formula & symmetry & system & theory & remark & result & expt. \\
\hline
Zr$_{3}$Rh$_{2}$PdAl$_{3}$ & P-62m, #189 & (10-10) facet, 6.2 Å film & r2SCAN & - & density of states within about 0.2 eV of the Fermi level 0.915 states/eV per atom & - \\
MgV$_{2}$O$_{4}$ & P3m1, #156 & Ti$_{V}$ center (site 6 of 6), 1 in 12 & r²SCAN+SOC & - & density of states within about 0.4 eV of the Fermi level 0.364 states/eV per atom; net spin moment of the cell 22.98 μB; largest spin moment on one atom 2.039 μB; largest orbital moment on one atom, in size 0.036 μB & - \\
Hf$_{3}$S$_{5}$Te & P31m, #157 & Te$_{S}$[0] center (site 1 of 2), 27-atom cell & r²SCAN+D3(BJ) & - & mean outward shift of the defect site's first shell of neighbours 0.068 Å; largest shift of a host atom 0.108 Å & - \\
Ti3AuAl2 & P4/mmm & - & vdW-DF3-opt1 & doubtful: it includes the strain energy of another functional's geometry & formation energy -0.4 eV per atom & - \\
KFeMo$_{2}$O$_{8}$ & P-3m1, #164 & K$_{i}$[0] center, 36-atom cell, from the pure elements & PBEsol & - & formation energy -2.6 eV & - \\
Er & P63/mmc & - & HSE06 & - & calculated band gap 0.0 eV & band gap 0 eV (a metal, no gap) \\
SnGe3 & Cm & Bi substituting for Ge (site 10 of 12), 1 in 36 & HSE06 & doubtful: it includes the strain energy of another functional's geometry & substitution energy 0.9 eV & - \\
La$_{2}$RhNiB$_{2}$N$_{2}$ & P-4m2, #115 & V$_{N}$[0] center, 32-atom cell, from the pure elements & HSE06 & doubtful: it includes the strain energy of another functional's geometry & formation energy 3.1 eV & - \\
VCo$_{3}$ & R-3m, #166 & (0001) facet, 8.0 Å film & PBEsol & doubtful & net magnetic moment 0.6 μB per atom & - \\
Zr$_{6}$RuInSi & P-6, #174 & - & PET-MAD-S 1.6 (machine-learned potential) & - & formation energy -0.5 eV per atom & - \\
SrLaPt2P2 & P63/mmc & neutral P-on-Pt antisite, 36-atom cell & PBEsol & - & density of states within about 0.4 eV of the Fermi level 0.357 states/eV per atom & - \\
Cs$_{2}$MgMnF$_{6}$ & P4/mmm, #123 & - & rSCAN & doubtful: it includes the strain energy of another functional's geometry & formation energy -3.2 eV per atom & - \\
Ba$_{2}$TiFeO$_{6}$ & Fm-3m, #225 & Ti-site vanadium, 1 in 4 & GAM & doubtful: it includes the strain energy of another functional's geometry & substitution energy 0.8 eV & - \\
MgLa$_{2}$Ni$_{4}$Ge$_{3}$ & P-4m2, #115 & Ge$_{i}$[0] center, 30-atom cell, from the pure elements & PBEsol & doubtful: a label or description may not fit the structure that was computed & formation energy 1.0 eV & - \\
YAl3O6 & - & (100) film, about 10 Å thick (on the ordered crystal's own axes), with Lu for the outermost Al & HISS & - & ionization potential 2.8 eV & - \\
VCo$_{3}$Si$_{5}$ & I-4m2, #119 & Pt$_{Co}$ center (next to 8 Si), 1 in 12 & r2SCAN & - & substitution energy -0.5 eV & - \\
LaPd5P & P4/mmm & As substituting for P, 1 in 4 & PBEsol & - & substitution energy 0.5 eV & - \\
InAl$_{2}$N$_{3}$ & R3, #146 & Al$_{In}$[0] center (site 2 of 2), 24-atom cell, from the pure elements & MACE-MPA-0 (machine-learned potential) & - & formation energy -3.3 eV & - \\
ZrTiN & Pmn21 & C substituting for N, 1 in 8 & r2SCAN & - & lattice constant a 3.186 Å; lattice constant b 5.219 Å; lattice constant c 5.178 Å; mean distance from the doped site to its 6 nearest neighbours 2.211 Å; change in volume per atom 0.733 % & - \\
FrPbCO$_{3}$F & P-6m2, #187 & (11-20) facet, 5.4 Å film & r²SCAN+rVV10 & - & ionization potential 5.5 eV & - \\
Li$_{2}$RaGeSe$_{4}$ & I-42m, #121 & - & PET-MAD-S 1.6 (machine-learned potential) & - & shear modulus (Hill average) 15.48 GPa; Young's modulus (Hill average) 41.12 GPa; elastic constant C11 57.59 GPa; elastic constant C12 30.16 GPa; elastic constant C13 32.56 GPa; elastic constant C33 53.69 GPa & - \\
InAlAsSb & P3m1, #156 & V$_{Al}$[0] center, 36-atom cell & r2SCAN & - & mean outward shift of the defect site's first shell of neighbours -0.214 Å; largest shift of a host atom 0.334 Å & - \\
TaV2Ru & F-43m & - & TM & doubtful: it includes the strain energy of another functional's geometry & formation energy -0.2 eV per atom & - \\
Nb4AlGeC2 & P-6m2 & (11-20) surface, 7.9 Å film & vdW-DF3-opt2 & - & work function 4.1 eV & - \\